Calculated properties

DFT (r2SCAN) gives the (101̄0) Ca1 Ga1 Ge1 surface (P6₃/mmc, hexagonal) (a half layer of Ca termination above GaGe) a direction-averaged surface stress (tensile positive) of 1.4 N/m.
DFT (r2SCAN) gives the (001) surface of orthorhombic MnCoSi (Pnma) (ending in Mn over Si) a direction-averaged surface stress (tensile positive) of 0.2 N/m.
DFT (r2SCAN) predicts that the (100) C15 NpOs₂ surface (a half layer of Np termination above 2 Os) has a direction-averaged surface stress (tensile positive) of 1.6 N/m.
DFT (r2SCAN) predicts that the (110) C1 O1 Ti4 surface (I4₁md, tetragonal) (2 Ti termination above CO) has a direction-averaged surface stress (tensile positive) of 4.3 N/m.
DFT (r2SCAN) gives the (110) Ca5 In1 Pd2 surface (I4/mcm, tetragonal) (a half layer of Ca₄Pd₂ termination above Pd) a direction-averaged surface stress (tensile positive) of 0.2 N/m.
DFT (r2SCAN) predicts that the (001) surface of YbNi2Ge2 (I4/mmm) (ending in half a plane of Yb over Ge) has a direction-averaged surface stress (tensile positive) of 0.6 N/m.
DFT (r2SCAN) predicts that the (302) O2 Ta1 surface (Pbca, orthorhombic) (Ta0.25O0.5 (out of O2 Ta1) termination above Ta0.75O1.5 (out of O2 Ta1) and O2 Ta1) has a direction-averaged surface stress (tensile positive) of -0.8 N/m.
DFT (r2SCAN) predicts that the (103) Ba3 O7 Ru2 surface (I4/mmm, tetragonal) (a half layer of O termination above Ba) has a direction-averaged surface stress (tensile positive) of 0.9 N/m.
DFT (r2SCAN) gives the (110) antiperovskite Fe₃RhN surface (Pm3̄m, cubic) (a half layer of Fe termination above FeRhN) a direction-averaged surface stress (tensile positive) of -0.3 N/m.
DFT (r2SCAN) predicts that the (01-12) surface of Hf2PtAl3 (R-3m) (ending in half a plane of Al over Hf) has a direction-averaged surface stress (tensile positive) of 2.4 N/m.
DFT (r2SCAN) gives the (011) surface of BiNbO4 (P-1) (ending in O over O and O) a direction-averaged surface stress (tensile positive) of -0.4 N/m.
DFT (r2SCAN) predicts that the (110) cubic YSn₃ surface (a half layer of YSn termination above 2 Sn) has a direction-averaged surface stress (tensile positive) of 1.1 N/m.